First-principles data

Crystal, Space group, Case, Functional, Remark, Surface energy per unit area [J/m2], lab value
(111) cubic CuAl3 surface, Pm-3m, film 6.7 angstroms in thickness, PBE, doubtful: it includes the strain energy of another functional's geometry, 0.72, -
(110) tetragonal ZrMnAuIn surface, P4mm, film 4.9 angstroms in thickness, PBE, -, 0.91, -
(001) orthorhombic SnHf3O8 surface, Immm, film 10.2 angstroms in thickness, SevenNet-0 (machine-learned potential), -, 1.15, -
(010) monoclinic SnGeSb2Te5 surface, Cm, film 9.2 angstroms in thickness, r2SCAN, doubtful: it includes the strain energy of another functional's geometry, 0.22, -
GaAl2AsSb2, P3m1, "(11-20) surface, 6.4 Å film", LAK, doubtful: it includes the strain energy of another functional's geometry, 0.66, -
(11-20) rhombohedral Ga3AlPAs3 surface, R3m, film 4.0 angstroms in thickness, PBEsol, -, 0.61, -
(100) orthorhombic VCoSi surface, Pnma, film 5.9 angstroms in thickness, MS2, doubtful: it includes the strain energy of another functional's geometry, 3.37, -
(110) zinc-blende cadmium oxide surface, -, film 10.9 angstroms in thickness, PBE+D3(BJ), doubtful: it includes the strain energy of another functional's geometry, 0.92, "CdO (Fm-3m): mean surface energy 0.5 J/m² (rough surface enthalpy from heat of dissolution of powder, heat of solution calorimetry)"
(100) monoclinic Au5CuSn6 surface, C2/m, film 13.2 angstroms in thickness, PBEsol, -, 0.80, -
(001) monoclinic Pd2GeSi surface, P2_1/m, film 6.3 angstroms in thickness, PBE, -, 1.11, -
(111) palladium surface, -, film 9.1 angstroms in thickness, PET-OMAD-S (machine-learned potential), -, 1.55, "Pd (fcc, Fm-3m): mean surface energy 2.1 J/m²"
(110) L21 Co2ZrGa surface, -, film 8.5 angstroms in thickness, PBEsol, -, 1.96, -
In2NAs, Pmn21, "(100) surface, 3.9 Å film", PBE, -, 0.28, -
InGaSb2, P3m1, "(11-20) surface, 4.5 Å film", PBEsol, -, 0.38, -
(111) cubic calcium fluoride surface, Fm-3m, film 15.7 angstroms in thickness, PBEsol, -, 0.42, "surface energy 0.45 J/m² (fluorite, single crystal, (111) face, cleavage)"
SnSiO4, C2221, "(110) surface, 15.3 Å film", r²SCAN+D3(BJ), -, 0.70, -
(010) polar orthorhombic hafnia surface, Pca2_1, film 10.0 angstroms in thickness, revPBE, doubtful: it includes the strain energy of another functional's geometry, 1.87, -
(110) cubic Ru2FePb surface, Fm-3m, film 8.8 angstroms in thickness, PET-OMat-S (machine-learned potential), -, 1.37, -
(10-10) trigonal Ga5AlN6 surface, P31m, film 9.6 angstroms in thickness, PBE, -, 1.65, -
(11-20) trigonal CoNiSbI surface, P3m1, film 3.9 angstroms in thickness, PBEsol, -, 0.42, -
(110) monoclinic LiAsSe2 surface, C2/m, film 5.4 angstroms in thickness, PBE+D3, doubtful: it includes the strain energy of another functional's geometry, 0.26, -
(010) orthorhombic W3GeSi5 surface, Fmm2, film 6.8 angstroms in thickness, LDA, doubtful: it includes the strain energy of another functional's geometry, 2.75, -
KEuAu2Al2, Cm, "(010) surface, 7.3 Å film", PBE, -, 0.51, -
(110) aluminum antimonide surface, -, film 8.7 angstroms in thickness, PBE, doubtful: it includes the strain energy of another functional's geometry, 0.57, -
delafossite CuRhO2, R-3m, "(10-10) surface, 5.3 Å film", PET-OMAD-S (machine-learned potential), -, 1.62, -
(110) monoclinic Li2ScAg2 surface, C2/m, film 6.9 angstroms in thickness, PBE, doubtful: it includes the strain energy of another functional's geometry, 0.89, -
(100) orthorhombic AgCu2Sn surface, Ama2, film 8.9 angstroms in thickness, PBEsol+D3(BJ), doubtful: it includes the strain energy of another functional's geometry, 1.72, -
(0001) trigonal Au2Cu surface, P-3m1, film 6.6 angstroms in thickness, WC, doubtful: it includes the strain energy of another functional's geometry, 0.83, -
(11-20) rhombohedral BeTiCTe surface, R3m, film 8.4 angstroms in thickness, PBE, doubtful: it includes the strain energy of another functional's geometry, -1.02, -
(11-20) trigonal InBP2 surface, P3m1, film 5.4 angstroms in thickness, MACE-MPA-0 (machine-learned potential), -, 0.02, -
GaAlO3, R3c, "(11-20) surface, 4.9 Å film", LDA, -, 1.96, -
(11-20) trigonal In2AlNP2 surface, P3m1, film 5.8 angstroms in thickness, PBEsol+D3(BJ), doubtful: it includes the strain energy of another functional's geometry, 1.13, -